InSe, sheet by DFT-PBE => EA 4.58 eV